First-principles data

When monoclinic PtNi₇Si₈ (Cm, no. 8) is calculated with MACE-MPA-0 (machine-learned potential), the formation enthalpy is -0.5 eV per atom. When trigonal Ge₂SbGaTe₅ (P3m1, no. 156) (ordering with P3m1 symmetry, 30% of pairs unlike) is calculated with rVV10, the formation enthalpy is -0.1 eV per atom. We ran MACE-MPA-0+D3(BJ) (machine-learned potential) on La2GeI2 (R-3m) and found that its formation enthalpy is -1.5 eV per atom. When rhombohedral PbZnS₂ (R3̄m, no. 166) is calculated with DFT (PBEsol), the formation enthalpy is -0.5 eV per atom. We ran PET-OMat-S (machine-learned potential) on trigonal ordered Ge₀.₈₇₅Si₀.₁₂₅ (P3m1, no. 156) and found that its formation enthalpy is 0.0 eV per atom. We ran DFT (PBEsol) on trigonal In₅GaPAs₅ (P3m1, no. 156) and found that its formation enthalpy is -0.2 eV per atom. When Zn2HfSiO6 (P21/c) is calculated with SevenNet-0 (machine-learned potential), the formation enthalpy is -2.3 eV per atom. When LiIn2Sn (Fm-3m) is calculated with MACE-MPA-0 (machine-learned potential), the formation enthalpy is -0.1 eV per atom. When CoPd3Si8 (Pmmm) is calculated with DFT (PBE), the formation enthalpy is -0.2 eV per atom. We ran DFT (PBE) on monoclinic ordered Hf₀.₅Zr₀.₅Se₂ (Pc, no. 7) (remark: doubtful: it includes the strain energy of another functional's geometry) and found that its formation enthalpy is -1.2 eV per atom. When orthorhombic Pb₂LaVO₆ (Pmm2, no. 25) is calculated with DFT (PBEsol), the formation enthalpy is -2.1 eV per atom. When orthorhombic Na₂GeO₃ (Cmc2₁, no. 36) is calculated with DFT (PBEsol), the formation enthalpy is -1.8 eV per atom.